First-principles data

Compound; System; Functional; Remark; Result
bond-breaking step MoO2Cl2* → MoO2Cl* + chlorine adatom on molybdenum (110) with a preadsorbed CH3 density of 3.6 nm⁻²; 1.12 nm² cell; optB88-vdW//rev-vdW-DF2; the same calculation in rev-vdW-DF2 missed its lab check on clean surfaces' barriers; activation barrier from the adsorbed reactant 0.47 eV
the reaction SiCl3* → SiCl2* + Cl* on Rh(100); -; RPBE//rev-vdW-DF2; -; activation barrier from the adsorbed reactant 0.05 eV
reaction Al(N(CH3)2)3I* → Al(N(CH3)2)2I* + N(CH3)2* on Al/Cu-terminated η2-CuAl(001) (axes b < c < a); -; r2SCAN+rVV10//rev-vdW-DF2; "the same calculation in rev-vdW-DF2 missed its lab check; DFT didn't follow the whole path"; activation barrier from the adsorbed reactant 0.96 eV
CH3CH(CH3)OH* dissociation to CH3CH(CH2)OH* and H* on Ru(0001) with 1.9 preadsorbed methylcyclopentadienyl groups per nm²; 1.59 nm² cell; rev-vdW-DF2; this method missed its lab check on clean surfaces' barriers; activation barrier from the adsorbed reactant 0.77 eV
SiH3Cl(a) → SiH3(a) + Cl(a) on Si-terminated t-MoSi2(112) predosed to a coverage of 6.5 Br atoms/nm²; 1.24 nm² cell; r2SCAN+rVV10//rev-vdW-DF2; "the same calculation in rev-vdW-DF2 missed its lab check on clean surfaces' barriers; the surface itself rearranges; the layer has a lower arrangement that the search missed; the barrier may be too high, as the path starts above the reactants' lowest state; the layer rearranges into a higher form than its reference, and a lower one may exist"; activation barrier from the adsorbed reactant 2.22 eV
CH3OH* → CH2OH* + H* on Ir(211) already carrying 12.8 × 10¹⁴ F adatoms/cm²; 1.09 nm² cell; optB88-vdW//rev-vdW-DF2; the same calculation in rev-vdW-DF2 missed its lab check on clean surfaces' barriers; "activation barrier from the adsorbed reactant 0.76 eV; reverse activation barrier from the separately adsorbed products 0.42 eV; energy of the transition state less that on the clean surface, both relative to the gas -0.56 eV"
elementary step Al(CH3)3* → Al(CH3)2* + CH3* over the Al termination of RuAl(100) in the presence of preadsorbed fluorine (14.9 atoms/nm²); 1.07 nm² cell; RPBE//rev-vdW-DF2; the surface itself rearranges; "activation barrier from the adsorbed reactant 0.94 eV; reverse activation barrier from the separately adsorbed products 1.15 eV"
elementary step SiI2N(C(CH3)(NCH3))(CH3)* → SiI2* + Me-amd* on Ni/Si-terminated NiSi(010), axis setting b < a < c; Me-amd: N,N'-dimethylacetamidinate; rev-vdW-DF2; this method missed its lab check; activation barrier from the adsorbed reactant 1.03 eV